Task: estimate the r²SCAN result for CsK(BH4)2 (R-3m).
Answer: shear modulus 7 GPa and Young's modulus 19 GPa

Q: What does r²SCAN give for Er2ZnGe3 (Pnma)?
A: The shear modulus is 53 GPa and the Young's modulus is 132 GPa.

Task: estimate the r²SCAN+rVV10 result for LaCuIn (P-62m, hexagonal).
Answer: shear modulus 32 GPa and Young's modulus 83 GPa

Task: estimate the r²SCAN result for La2IrGa (P21/m, monoclinic).
Answer: shear modulus 19 GPa and Young's modulus 51 GPa

Task: estimate the r²SCAN result for alpha-BaZn2As2 (Pnma).
Answer: shear modulus 35 GPa and Young's modulus 87 GPa

Task: estimate the r²SCAN result for SrGa4O7 (C2/c, monoclinic).
Answer: shear modulus 37 GPa and Young's modulus 100 GPa

Task: estimate the r²SCAN+rVV10 result for SrSn3S4 (Pm, monoclinic).
Answer: shear modulus 25 GPa and Young's modulus 62 GPa

Q: What does r²SCAN give for Nb2Pd (Fmmm, orthorhombic)?
A: The shear modulus is 67 GPa and the Young's modulus is 180 GPa.

Q: What does r²SCAN give for ScAlCO (P63mc, hexagonal)?
A: The shear modulus is 128 GPa and the Young's modulus is 312 GPa.

Task: estimate the r²SCAN result for Ba4Ga3Si (Pmm2).
Answer: shear modulus 15 GPa and Young's modulus 38 GPa

Task: estimate the r²SCAN+rVV10 result for In2GeS (Cmcm, orthorhombic).
Answer: shear modulus 18 GPa and Young's modulus 48 GPa

Q: What does r²SCAN give for Y4Au3Ge (Pmm2, orthorhombic)?
A: The shear modulus is 31 GPa and the Young's modulus is 82 GPa.

Task: estimate the r²SCAN result for SrAg (Cmcm).
Answer: shear modulus 14 GPa and Young's modulus 37 GPa

Q: What does r²SCAN give for Sc2UO6 (P42/mnm)?
A: The shear modulus is 72 GPa and the Young's modulus is 190 GPa.

Q: What does r²SCAN+rVV10 give for Mg2GaSbN4 (Pc, monoclinic)?
A: The shear modulus is 74 GPa and the Young's modulus is 191 GPa.

Q: What does r²SCAN give for Sr3AlO4F (I4/mcm)?
A: The shear modulus is 61 GPa and the Young's modulus is 153 GPa.